First-principles data

| Compound | System | Theory | Remark | Segregation energy relative to a substitutional site in bulk HfO2 (negative = favorable segregation) [eV] |
|---|---|---|---|---|
| Si substituting for Hf at the (-111) twin boundary in monoclinic HfO2 | substituting for Hf 4.0 Å from the boundary plane, charge 0, one solute atom per 1.32 nm² | r2SCAN meta-GGA | not checked against measurements | -0.27 |